1. PbGeO4 (I-4m2): GGA-PBEsol volume 13 Å³ per atom
2. 211 MAX phase AlV2C: GGA-PBEsol volume 12 Å³ per atom
3. TaZn2 (I4/mmm): r2SCAN+SOC volume 15 Å³ per atom
4. NbPt (P2/m): HSE volume 16 Å³ per atom